(10-11) SnGe2 surface [P-3m1], 3.4 Å slab, dangling bonds saturated with H / PBEsol / slab thickness between the outermost non-H nuclei 0.843 angstrom / d_min (non-H atoms only) 2.438 angstrom
SnBiSbTe4 [R3m], 2D slab, layer count 2 / HSEsol / calculated smallest direct gap 0.654 eV
Fe4MnPdPt2Ni8 [Fmm2] / PET-OMat-S (machine-learned potential) / heat of formation -0.10 eV per atom
B2NP [P3m1], neutral B vacancy (3-fold site), 36-atom cell, from the pure elements / PBE / defect formation energy -0.01 eV
Pt2GeSi, (100) thin film, slab thickness of about 7 Å, indexed in the ordered cell, Ge atoms nearest the surface replaced with Zr / LDA / N(E) within ~0.2 eV of EF 0.375 states/eV per atom
Rh5PtB6 [R32], neutral vacancy on the Rh sublattice (site 1 of 2), 24-site supercell, all Δμ = 0 relative to the elemental phases / PBE (remark: doubtful: it includes the strain energy of another functional's geometry) / defect formation energy 2.30 eV
Hf2CN [P4/mmm] / PBE / N(E) within ~0.4 eV of EF 0.206 states/eV per atom
(0 1 0) GaAl2P3 surface [Imm2], slab thickness = 11.6 Å / HSE06@PBE / CBM depth below vacuum 4.06 eV
Ge7Si [R3], neutral vacancy on the Ge sublattice (site 2 of 3), 32 atoms per supercell / GFN1-xTB (tight binding) / N(E) within ~0.4 eV of EF 0.317 states/eV per atom
(1 0 0) ThMn2Ge2 surface [I4/mmm], slab thickness = 4.0 Å / PBEsol / calculated E_gap 0.00 eV
Mg2Br3I [P3m1], S-on-I substitution, x_S = 25% / LDA (VWN) (remark: doubtful: the moment doesn't fit the electron count, so bands are partly filled on this k-mesh) / net magnetic moment of the simulation cell (spin only) 0.544 μ_B / highest spin magnetic moment among all atomic sites 0.161 μ_B
(1 1 0) half-Heusler ScNiSb surface [F-43m], slab thickness = 8.5 Å / PBE / CBM depth below vacuum 3.71 eV
(1 0 0) FeSnAs surface [Pmn21], slab thickness = 7.5 Å / PBEsol (remark: doubtful) / N(E) within ~0.2 eV of EF 0.555 states/eV per atom
(0 1 0) TiIrSi2 surface [Pmc21], slab thickness = 14.0 Å / PET-OMAD-S (machine-learned potential) / E_surf 1.57 J m-2
In3NAs2 [Imm2], (100) surface, 6.0 Å film / HSE03 / ionization potential 5.38 eV
(11-20) w-BN surface, slab thickness = 5.1 Å / LDA / ionization potential 6.88 eV
CdAl4 [R-3m], neutral vacancy on the Al sublattice (next to 9 Al and 3 Cd), Cd-rich environment, 35 atoms per supercell / PBEsol / defect formation energy 0.64 eV
Na4Cl3Br [Immm], neutral vacancy on the Br sublattice, biaxially strained by -0.75% in the (100) plane, cell of 32 atoms / PBE (remark: doubtful) / net magnetic moment of the simulation cell (spin only) 1.001 μ_B
WMoS4 [Pm], sheet, 1 layer / PBE+D3(BJ) / CBM depth below vacuum 3.98 eV
SnSi3Ge4 [P-43m], neutral Ge vacancy, 32-atom cell, from the pure elements / PET-OMAD-S (machine-learned potential) / defect formation energy 1.78 eV
WGeSi [Fmm2], neutral Ge vacancy (next to 2 Ge, 3 Si and 5 W), 27-atom cell, from the pure elements / PET-OMat-S (machine-learned potential) / defect formation energy 1.40 eV
(1 1 0) beta-HgS surface [F-43m], slab thickness = 12.5 Å / HSE06 / ionization potential 6.10 eV [measured: HgS (phase not stated): ionisation energy = 5.9 eV (photoelectric threshold)]
GaAlP2 [R3m], Ge-on-P substitution (next to 3 Al and 1 Ga), -2.4% (0001) biaxial strain ({111} of the parent cubic lattice), 1 out of 16 replaced / PBE (remark: doubtful: the moment doesn't fit the electron count, so bands are partly filled on this k-mesh) / net magnetic moment of the simulation cell (spin only) 0.556 μ_B / highest spin magnetic moment among all atomic sites 0.069 μ_B
Hf2Ti2C3N [R3m], neutral C-on-N antisite, 32-site supercell, all Δμ = 0 relative to the elemental phases / PBEsol / defect formation energy 2.10 eV